Computed values

According to r2SCAN-D4//ωB97X-D3(BJ), GaCl(NH<sub>3</sub>)(g) dissociating to GaCl(g) and NH<sub>3</sub>(g) (remark: not checked against measurements) has a D_0 of 0.43 eV. At the r2SCAN level, an O atom (neighbours Ga at 1.87 Å (which has 5 O), Zn at 2.03 Å (4 O), In at 2.13 Å (5 O); 3.3 Å from the defect) at an O vacancy (charge +1; the missing O was bonded to 3 In and 1 Zn; nearest metals In at 2.1 Å, In at 2.3 Å, In at 2.4 Å, Zn at 2.4 Å and Zn at 3.0 Å) in am-InGaZnO<sub>4</sub> (remark: not checked against measurements; a learned potential made the glass; it may ionize in a larger cell; this form is never the stable one in HSE06) shows a ¹⁷O a<sub>iso</sub> of -41.4 MHz, a principal ¹⁷O HFCC (smallest in magnitude) of -30.5 MHz, a principal ¹⁷O hyperfine coupling constant of intermediate magnitude of -30.8 MHz and a largest-magnitude principal value of the ¹⁷O hyperfine tensor of -63.0 MHz. According to r2SCAN, Ni at the Σ19 (116)[1-10] symmetric tilt grain boundary in bcc Mo (one solute atom per 0.61 nm²) (remark: this method missed its lab check) has an impurity segregation energy from substitutional solution in bulk molybdenum, energetically most favourable site (negative if bound) of -1.76 eV. At the PBEsol level, the (11-22)[1-100] symmetric tilt grain boundary in AlB2-type TiB2 (remark: not checked against measurements) shows a grain-boundary energy, γ<sub>GB</sub> of 2.331 J m⁻². According to r2SCAN, HfO<sub>2</sub>:Y (6.25 cat%) in the monoclinic P21/c phase with compensating V_O on 1.56% of sites (epitaxially strained to the (001) plane of the polar phase at +1% biaxial strain, in its own lowest-energy orientation, single Hf<sub>30</sub>Y<sub>2</sub>O<sub>63</sub> SQS) (remark: not checked against measurements) has a shortest axis of the pseudocubic unit cell of 5.096 Å, an intermediate pseudocubic lattice constant of 5.257 Å and a longest edge of the pseudocubic cell of 5.313 Å. According to HISS, interstitial H near a-SiO<sub>2</sub> on a-InGaZnO<sub>4</sub>, model 2 (host a-InGaZnO<sub>4</sub>, depth from interface 2: 3.5 Å, bonded neighbors: 1 O at q = +1, 1 Ga and 1 In at q = -1, Fermi level: VBM of a-InGaZnO<sub>4</sub>, reservoir: H<sub>2</sub> molecules) (remark: one site in one model; a charge may be bound only by the small cell; not checked against measurements) has an E^f (q = 0) of 3.30 eV. According to HSE06 ΔSCF, an O atom (bonded to 2 Si at 1.60 to 1.62 Å with an angle of 143°; 3.8 Å from the defect's centre; 0.1 Å into the Si from the interface) at N on Si's site with added H (charge 0; 3.5 Å into the Si from the interface) in a stack of SiO<sub>2</sub> on (001) silicon (remark: atoms' shifts narrowly missed their lab check; one small model of the interface) has a change in the same atom's O 1s binding energy on introducing the defect of -0.04 eV. At the r2SCAN+rVV10 level, t-phase (P42/nmc) HfO<sub>2</sub> with La and Sc dopants on 3.12% and 3.12% of the cation sites and compensating vacancies on 1.56% of the O sublattice (relaxed lattice parameters and positions (zero stress), one Hf<sub>30</sub>LaScO<sub>63</sub> SQS, no configurational averaging) (remark: the tetragonal cell is distorted, and is tetragonal only on average) shows a mass density of 10.201 g/cm3 and an effective polar optical phonon frequency of 248 cm^-1. At the rev-vdW-DF2 level, CH2C(C)O adsorbed on Ru(10-11) shows a q<sub>ads</sub> (Bader) of -1.10 e, a work function shift on adsorption at 1 adsorbate per 0.93 nm² of -0.25 eV and an upper end of the adsorbate's harmonic vibrational spectrum of 3117 cm^-1. According to transition-state theory on rev-vdW-DF2//r2SCAN+rVV10, the reaction Hf(MeCp)2Me(OMe) → C14H19HfO* + H* (by C-H scission; Hf(MeCp)2Me(OMe) = methoxo(methyl)bis(methylcyclopentadienyl)hafnium) at a full inhibitor layer of acetic acid (bound by AcOH → C2H3O2* + ½ H2; 7.4 per nm²), less one molecule per cell, on bare W(110) surface (10 Pa gas pressure, 1.48 nm² cell) (remark: not checked against measurements; an unconfirmed saddle; with estimated vibrations) has an Arrhenius activation energy of the surface reaction starting from the adsorbed state at 250 °C of 2.27 eV, a log10(k/s⁻¹) from the adsorbed state at 250 °C of -11.2 and a lg of the reactive collision probability at the surface at 250 °C of -26.7. According to r2SCAN with spin–orbit coupling, Cu<sub>4</sub>TlS<sub>3</sub> (P4/mmm) (crystal structure from r2SCAN) has a Fermi velocity averaged over the Fermi surface of 2.81 ×10⁵ m/s. According to HSE06 on r2SCAN geometries, an O atom (bonded to 1 In and 3 Zn; 2.95 Å from the defect) at an O vacancy (charge +2; the missing O was bonded to 2 In and 2 Zn; nearest metals Zn at 2.4 Å, In at 2.4 Å, In at 2.4 Å, Zn at 2.9 Å and Zn at 3.4 Å) in amorphous oxide with a metal composition of In:Ga:Zn = 1:1:4 (remark: such values missed their lab check; a learned potential made the glass) has an oxygen-17 quadrupolar coupling C_Q of 2.31 MHz. At the PBE0-D3(BJ)//ωB97X-D3(BJ) level, the reaction Mo(CO)(PH3)(g) → Mo(PH3)(g) + CO(g) (remark: not checked against measurements; a ground state's spin is unsure; a species has a lower, rearranged form; the neutral has a lower form) shows a D_0 of 1.50 eV. According to optB88-vdW//rev-vdW-DF2, the reaction Ir(cyclo[C(CHCH3)CHCHCHCH])* → Ir* + cyclo[C(CHCH3)CHCHCHCH]* on Ir(211) (remark: the same calculation in rev-vdW-DF2 missed its lab check; the saddle has no imaginary mode on a rigid slab) has an E<sub>a</sub> from the adsorbed reactant of 0.93 eV. According to r2SCAN+rVV10, W(CO)6 adsorbed on bare Ta(110) (coverage 0.81 per nm², intact) (remark: at best metastable, as a reacted form is lower in r2SCAN+rVV10) has a shortest W_ads–Ta_surf bond distance of 2.80 Å, a shortest C_ads–Ta_surf bond distance of 2.08 Å, a shortest O_ads–Ta_surf bond distance of 2.18 Å, a largest change in tungsten-carbon bond length on adsorption of 0.338 Å and a largest change in carbon-oxygen bond length on adsorption of 0.255 Å. According to LDA, charge-compensated B-doped tetragonal Hf<sub>0.5</sub>Zr<sub>0.5</sub>O<sub>2</sub> (P42/nmc) with B on 12.5% of cation sites and vacancies on 3.12% of O sites (relaxed lattice parameters and positions (zero stress), one Hf<sub>14</sub>Zr<sub>14</sub>B<sub>4</sub>O<sub>62</sub> SQS, no configurational averaging) (remark: not checked against measurements; the tetragonal cell is distorted, and is tetragonal only on average; the cell is held, and may deform if free) has a tr(ε<sub>∞</sub>)/3 of 5.11. At the r2SCAN level, InGaZnO4 (R3m) with Se on 6.25% of the O sites (3.1×10²¹ cm⁻³) (crystal with Ga and Zn in separate layers, periodic array of neutral dopants, site beside 1 Ga and 3 Zn, at the undoped r2SCAN lattice, site symmetry 3m) (remark: not checked against measurements; another form is close in energy, and other methods may prefer it) shows a c-axis lattice strain upon cell relaxation of 2.540 %, a strain ⊥ c expected on cell optimisation of 1.221 %, a lattice strain Δa/a<sub>0</sub> normalised by the number of dopant atoms per unit volume of 5.42 Å^3 and a calculated energy gap change attributable purely to doping-induced lattice strain of -0.214 eV. According to r2SCAN+rVV10, antipolar orthorhombic (Pbca) Hf<sub>0.5</sub>Zr<sub>0.5</sub>O<sub>2</sub> doped with 3.12 cat.% Ca, charge-compensated by oxygen vacancies on 1.56% of the O sites (epitaxially strained to the (111) plane of the polar phase at +1% biaxial strain, in its own lowest-energy orientation, single Zr<sub>16</sub>Hf<sub>15</sub>CaO<sub>63</sub> SQS) (remark: not checked against measurements) has a calculated energy gap (counting any defect levels) of 4.3 eV. At the r2SCAN+rVV10 level, the reaction GeH3SiH3(g) + H* → SiH3* + GeH4(g) (exchange with a surface group; the molecule's Si atom gives one of its own H atoms to the leaving group, and takes the surface's) at a surface Si atom on hydrogen-terminated Si(110) surface (1.25 nm² surface cell) (remark: not checked against measurements) shows a barrier height ΔE‡ referenced to the adsorbed reactant state of 1.97 eV, an energy of the transition state with respect to the infinitely separated reactants of 1.73 eV, a reverse activation barrier E<sub>a</sub>,r with respect to the adsorbed products of 1.93 eV and an effective barrier with desorption included (largest climb from any state to a later one along the reaction path) of 1.97 eV. According to RPBE//r2SCAN+rVV10, the etch reaction CuCl2(s) + pyridine(g) → CuCl2(py)(g) (py = pyridine) of CuCl<sub>2</sub> (bulk) (C2/m) (remark: only r2SCAN+rVV10 has a lab check's verdict) has an overall reaction energy, normalized per atom removed of -0.36 eV. According to ωB97M-V//r2SCAN+rVV10, an inhibitor layer of (dimethylamino)trimethylsilane (bound by SiMe3(NMe2) → SiC3H9* + C2H6N*, opening a bond of the surface) on amorphous Si<sub>3</sub>N<sub>4</sub> surface with 4.3 F atoms and 4.3 NH groups per nm² (1.16 nm² surface unit cell) (remark: r2SCAN+rVV10 missed its lab check on layers' densities and losses; another form might fill its gaps; one patch of a glass that a learned potential made; the slab has a lower form; this layer may not form) has a reaction energy per added molecule from 0 to 0.9 per nm² of -0.89 eV and a reaction energy per added molecule from 0.9 to 1.7 per nm² of 1.13 eV. According to rev-vdW-DF2, an ordered monolayer of the silanetriol C8H20O3Si (O-H* + R-Si(OH)3 → O-Si(OH)2R* + H2O, R = octyl) on OH-terminated α-quartz SiO<sub>2</sub>(0001) with 9.7 geminal OH groups per nm² (4.87 molecules/nm², 1 per cell) (remark: not checked against measurements; the silanes aren't cross-linked) has a reaction energy per molecule relative to the uncoated surface and gas-phase molecules (negative = favorable) of -0.97 eV and a reaction energy per unit area relative to the uncoated surface and gas-phase molecules (negative = favorable) of -4.7 eV/nm². According to harmonic transition-state theory on optB88-vdW//rev-vdW-DF2, the reaction Ti(N(CH3)2)* → Ti(CH3NCH2)* + H* on N/Ti-terminated TiN(100) (remark: the same calculation in rev-vdW-DF2 missed its lab check on barriers; the barrier may be too low, as DFT didn't follow the whole path) has a log10 k<sub>fwd</sub> (s⁻¹) at 200 °C of 8.0, a log10 k<sub>fwd</sub> (s⁻¹) at 300 °C of 8.9 and a log10 k<sub>fwd</sub> (s⁻¹) at 400 °C of 9.5. At the r2SCAN+rVV10 level, S-covered RuAl(110) at a coverage of 16.0 S atoms/nm², starting from the clean surface (surface unit cell of 1.00 nm²) (remark: a rebuilt layer, which a real surface needn't reach; r2SCAN+rVV10's magnetism here may be an artefact) shows a mean Bader charge before modification of surface Ru bonded to 2 S of the added atoms of -1.96 e, a mean atoms-in-molecules (AIM) Bader charge after the modification for surface Ru having 2 added S in its coordination shell of -0.84 e, an average backbond length to Al before the modification for surface Ru bound to 2 of the added S (intact backbonds only) of 2.574 Å and a mean Ru–Al back-bond length after modification, intact back bonds of surface Ru bonded to 2 added S of 2.654 Å.